First-principles data

compound & symmetry & case & method & remark & result \\
\hline
NbRu3Ge2 & P4/mmm & - & LDA & - & electronic density of states near the Fermi level (within about 0.4 eV) 0.583 states/eV per atom \\
ordered ZnGeSb1.5P0.5 & C2, monoclinic & - & r2SCAN & - & polycrystalline shear wave velocity 2.594 km/s; Debye temperature (elastic) 289.1 K \\
Bi3AsS3 & P2_1/m, monoclinic & (0 1 0) slab, 10.3 Å film & HSE06 & doubtful & computed bandgap energy 0.5 eV \\
LiSnAs & R-3m, rhombohedral & neutral Sn_{As}, 24-atom cell, from the pure elements & PET-OMat-S+D3(BJ) (machine-learned potential) & - & E_form 0.9 eV \\
CaRuBN & P4/nmm, tetragonal & (1 0 0) slab, 3.6 Å film & v2-sregTM & - & work function Φ 3.2 eV \\
Co8Al3B & P422, tetragonal & - & MACE-MPA-0 (machine-learned potential) & - & formation energy 0.0 eV atom⁻¹ \\
CaMgTi2O6 & R3, rhombohedral & Ag_{Mg}, 1 in 4 & r2SCAN+D3(BJ)-ATM & - & energy of substitution 6.8 eV \\
RuRhAl2 & Fm-3m, cubic & Ir_{Rh}, 1 in 8 & LDA & doubtful: it includes the strain energy of another functional's geometry & energy of substitution 0.2 eV \\